First-principles data

A Zn atom (bonded to 5 O; 3.80 Å from the defect) at an O vacancy (charge +2; the missing O was bonded to 2 In and 2 Zn; nearest metals In at 2.2 Å, Zn at 2.2 Å, In at 2.3 Å, Zn at 2.8 Å and Zn at 3.4 Å) in amorphous In-Zn-O with In:Zn = 1:2 was studied in r²SCAN (remark: such values missed their lab check; a learned potential made the glass), where its ⁶⁷Zn quadrupole coupling constant (C_Q) equals 25.8 MHz and its EFG asymmetry parameter η equals 0.57. Within LAK on r2SCAN geometries, a Zn atom (bonded to 4 O; 3.95 Å from the defect) at an O vacancy holding one H (charge +1; as H on metal; the missing O was bonded to 3 In and 1 Zn; nearest metals In at 2.0 Å, In at 2.3 Å, Zn at 2.6 Å, In at 2.7 Å and In at 3.6 Å) in amorphous In-Zn-O with In:Zn = 1:3 (remark: such values missed their lab check; a learned potential made the glass) is found to have a ⁶⁷Zn quadrupole coupling constant (C_Q) of 26.8 MHz.